At the optB88-vdW//r2SCAN+rVV10 level, the reaction O-H* + WF6 → O-WF5* + HF at a full inhibitor layer of acetic acid (bound by AcOH + OH* → C2H3O2* + H2O; 3.4 per nm²), less one molecule per cell, on a-SiO2 with a surface OH coverage of 4.1 per nm² (1.45 nm² periodic slab model) (remark: not checked against measurements; one patch of a glass that a learned potential made; the slab has a lower form) shows an energy of the transition state with respect to the separated reactants of 0.44 eV, a transition-state energy relative to the adsorbed state of 0.96 eV, a change in transition-state energy due to the inhibitor (inhibited − uninhibited, most favorable site on each) of 0.33 eV, an energy of the adsorbed products relative to the separated reactants of -0.56 eV and a reaction energy from the separated reactants to the separated products of -0.12 eV.
At the r2SCAN+rVV10 level, the reaction Ru(EtCp)(dmpd) → C14H19Ru* + H* (by C-H scission; Ru(EtCp)(dmpd) = (2,4-dimethylpentadienyl)(ethylcyclopentadienyl)ruthenium) at a full inhibitor layer of acetic acid (bound by AcOH → C2H3O2* + ½ H2; 7.6 per nm²) on clean (0001) facet of Ru (1.57 nm² periodic slab model) (remark: not checked against measurements; from a constrained structure, not a true saddle; the inhibitors move aside, over an unknown barrier) shows an energy of the transition state with respect to the separated reactants of 3.15 eV, a transition-state energy relative to the adsorbed state of 3.67 eV and a change in transition-state energy due to the inhibitor (inhibited − uninhibited, most favorable site on each) of 4.80 eV.
According to r2SCAN+rVV10, the reaction [C5H7O2]* + Mo(PhEt)2 → [C5H7O2]Mo(PhEt)* + PhEt (Mo(PhEt)2 = bis(ethylbenzene)molybdenum) at a full inhibitor layer of acetylacetone (enol) (bound by Hacac + NH2* → C5H7O2* + NH3; 3.4 per nm²), less one molecule per cell, on amorphous Si3N4, surface groups: 4.3 NH2/nm² + 4.3 NH/nm² (1.16 nm² periodic slab model) (remark: not checked against measurements; from a constrained structure, not a true saddle; its edge-sharing tetrahedra may be unusually reactive; one patch of a glass that a learned potential made; the slab has a lower form; the top may be a constrained point on the way into the layer) has an energy of the transition state with respect to the separated reactants of 0.41 eV.
At the ωB97M-V//r2SCAN+rVV10 level, the reaction O-H* + Ru(EtCp)2 → O-Ru(EtCp)* + EtCpH (Ru(EtCp)2 = bis(ethylcyclopentadienyl)ruthenium) at a full inhibitor layer of butylphosphonic acid (bound by BuPO3H2 + OH* → PC4H10O3* + H2O; 3.3 per nm²), less one molecule per cell, on amorphous HfO2 with 6.7 OH per nm² (1.19 nm² cell) (remark: not checked against measurements; an unconfirmed saddle; one patch of a glass that a learned potential made) shows an energy of the transition state with respect to the separated reactants of 0.85 eV, a transition-state energy relative to the adsorbed state of 2.24 eV and a change in transition-state energy due to the inhibitor (inhibited − uninhibited, most favorable site on each) of -0.06 eV.
At the rev-vdW-DF2//r2SCAN+rVV10 level, the reaction Mo(MeCp)(CO)2(NO) → Mo(MeCp)(CO)(NO)* + CO* (Mo(MeCp)(CO)2(NO) = dicarbonyl(methylcyclopentadienyl)(nitrosyl)molybdenum) at a full inhibitor layer of acetic acid (bound by AcOH → C2H3O2* + ½ H2; 7.4 per nm²) on clean (110) facet of W (1.48 nm² periodic slab model) (remark: not checked against measurements; the inhibitors move aside, over an unknown barrier) shows an energy of the transition state with respect to the separated reactants of 1.70 eV, a transition-state energy relative to the adsorbed state of 2.13 eV and a change in transition-state energy due to the inhibitor (inhibited − uninhibited, most favorable site on each) of 7.49 eV.
According to r2SCAN on r2SCAN+rVV10 geometries, the reaction Al-O + CH3OH → Al-OCH3 + H-O of one molecule with one Al-O bond in a-Al2O3 (minimum from a search over such bonds) (remark: barely checked against measurements; a learned potential made the glass; probably about 0.2 eV too low, to judge by coupled cluster on molecules; the search is unsure in glasses with a metal; the molecule may have easier ways to react; the attacked bond doesn't fully break; a higher saddle may lie on the way) has a transition-state energy relative to the gas-phase molecule and pristine glass of 1.59 eV.
According to optB88-vdW//r2SCAN+rVV10, the reaction [C5HF6O2]* + HfCl4 → Cl* + [C5HF6O2]HfCl3* at a full inhibitor layer of hexafluoroacetylacetone (enol) (bound by Hhfac → C5HO2F6* + ½ H2; 2.7 per nm²) on clean (111) facet of Cu (1.48 nm² periodic slab model) (remark: not checked against measurements; a higher saddle may lie on the way; the top may be a constrained point on the way into the layer) has an energy of the transition state with respect to the separated reactants of 0.08 eV.
According to rev-vdW-DF2//r2SCAN+rVV10, the reaction O-H* + HfCl4 → O-HfCl3* + HCl at a full inhibitor layer of trimethoxy(propyl)silane (bound by Si(nPr)(OMe)3 + H* → SiC5H13O2* + CH4O; 1.8 per nm²), less one molecule per cell, on TiN(111) surface with a full O monolayer at bulk-continuation N sites, one in three O present as O-H (1.62 nm² periodic slab model) (remark: not checked against measurements) has an energy of the transition state with respect to the separated reactants of -0.73 eV, a transition-state energy relative to the adsorbed state of 0.57 eV, a change in transition-state energy due to the inhibitor (inhibited − uninhibited, most favorable site on each) of 0.16 eV, an energy of the adsorbed products relative to the separated reactants of -1.51 eV and a reaction energy from the separated reactants to the separated products of -1.19 eV.